GGA-PBEsol run on Sr2TiRuO6 (space group I4/m), at 10 GPa finished: density of states within about 0.2 eV of the Fermi level = 0.311 states/eV per atom, spin polarisation near the Fermi level = -30.52 %, largest spin moment on one atom = 1.069 μB
BEEF-vdW run on Pb9 Se1 Te2 (space group C2/m) finished: density of states within about 0.4 eV of the Fermi level = 0.549 states/eV per atom
r²SCAN+rVV10 run on As1 Sc4 Se3 (space group Cmmm), under biaxial strain of +2% in the (001) plane finished: density of states within about 0.2 eV of the Fermi level = 0.475 states/eV per atom, energy relative to the unstrained cell = 8.043 meV/atom, mean in-plane stress, positive in tension = 3.130 GPa
GGA-PBEsol run on C1 Si3 (space group Imm2), under biaxial strain of -4.5% in the (001) plane finished: lowest optical phonon at the zone centre (negative if imaginary) = 34.44 cm⁻¹
GGA-PBEsol run on Mo2 O6 Ti1 V1 (space group R3), under biaxial strain of +1.2% in the (0001) plane (remark: doubtful: it relaxed to a cell whose proportions differ from the given one's by over 8%) finished: density of states within about 0.2 eV of the Fermi level = 0.495 states/eV per atom, spin polarisation near the Fermi level = -44.38 %, largest spin moment on one atom = 1.010 μB, energy relative to the unstrained cell = 1.972 meV/atom, mean in-plane stress, positive in tension = 2.674 GPa
LDA (VWN) run on rock-salt ZnO (space group Fm-3m) finished: theoretical smallest direct gap = 2.253 eV; vs lab value: ZnO (adamantine, P63mc): band gap 3.3 eV (300 K)
PET-OMAD-S (machine-learned potential) run on Ga2AlBAs4 (space group R3m) finished: shear modulus (Hill average) = 42.51 GPa, Young's modulus (Hill average) = 107.4 GPa, elastic constant C11 = 133.4 GPa, elastic constant C12 = 47.30 GPa, elastic constant C13 = 38.65 GPa, elastic constant C33 = 165.9 GPa
DD-r²SCANH run on PdTeO3 (space group P21/m), +1% biaxial strain in the (001) plane, other dimensions held finished: theoretical smallest direct gap = 2.789 eV